DFT results

ordered Ga0.25Al0.75 (space group C2/m), substitutional boron on the gallium site, 1 in 9; PBE; average distance from the dopant site to its 12 nearest neighbors 2.825 Å; change in average atomic volume -0.513 %
cubic BaZrO3, substitutional calcium on the barium site, 1 in 7; LDA (remark: doubtful: the result may have an error that comes from the set-up or the analysis); average distance from the dopant site to its 12 nearest neighbors 2.897 Å
fcc Cu, magnesium on a lattice site, 1 in 27; PBE; average distance from the dopant site to its 12 nearest neighbors 2.620 Å
cubic perovskite PbGeO3, substitutional gallium on the lead site, 25% Ga; PBEsol; average distance from the dopant site to its 12 nearest neighbors 2.650 Å; change in average atomic volume 1.323 %
TiNb4AlC2 (space group P-6m2), substitutional cadmium on the aluminum site, 1 in 4; PBEsol; average distance from the dopant site to its 12 nearest neighbors 2.993 Å
Co4Cu3Al7 (space group P3m1), substitutional cadmium on the copper site (next to 3 Al and 9 Cu), 11.1% Cd; PBE; average distance from the dopant site to its 12 nearest neighbors 2.838 Å; change in average atomic volume 2.199 %
Ba2TiPbO6 (space group Fm-3m), substitutional yttrium on the barium site, 1 in 6; PBEsol (remark: doubtful: the result may have an error that comes from the set-up or the analysis); average distance from the dopant site to its 12 nearest neighbors 2.831 Å
double perovskite Ba2MnMoO6, substitutional rubidium on the barium site, 25% Rb; r2SCAN; average distance from the dopant site to its 12 nearest neighbors 2.898 Å; change in average atomic volume -2.843 %
Pb4Sb (space group P-1), In substituting for Pb (next to 10 Pb and 2 Sb), 1 in 28; PBE (remark: doubtful: the cells may differ in a second way, such as a distortion that only some of them made, so their differences needn't come from the stated change); average distance from the dopant site to its 12 nearest neighbors 3.534 Å
NaSn5 (space group P-42_1m), substitutional cadmium on the sodium site, 1 in 4; r2SCAN; average distance from the dopant site to its 12 nearest neighbors 3.612 Å; change in average atomic volume 0.354 %
LiBi (space group P4/mmm), substitutional germanium on the bismuth site, 1 in 16; r2SCAN; average distance from the dopant site to its 12 nearest neighbors 3.104 Å; change in average atomic volume -1.673 %
Ba2NaOsO6 (space group Fm-3m), substitutional zirconium on the barium site, 1 in 8; PBE (remark: doubtful: the result may have an error that comes from the set-up or the analysis); average distance from the dopant site to its 12 nearest neighbors 2.780 Å